{"compound": "NiAs-type SnCu", "space_group": "P63/mmc", "system": "neutral Cu vacancy, 32-atom cell, Cu-rich", "method": "r²SCAN", "remark": "doubtful: it includes the strain energy of another functional's geometry", "energy of formation [eV]": 0.35}
{"compound": "L12 Fe3Ni", "method": "GGA-PBEsol", "lattice parameter a [Å]": 3.516, "calculated density [g/cm^3]": 8.641, "average nearest-neighbor distance ⟨d_NN⟩ [Å]": 2.486, "minimum nearest-neighbour distance [Å]": 2.486}
{"compound": "cubic ZnTe (110)", "system": "4.3 Å thick film", "method": "PET-OMAD-S (machine-learned potential)", "E_surf [J m-2]": 0.28, "measured": "surface energy = 0.56 J/m² ((110) face, fracture energy, fracture experiments)"}
{"compound": "Ag2S", "space_group": "Cmcm", "system": "chlorine dopant on a sulfur site, biaxial ε_∥ = -2.4% on (001), doping level 1/8", "method": "PBE+D3(BJ)", "remark": "doubtful: it includes the strain energy of another functional's geometry", "substitution energy [eV]": 1.29}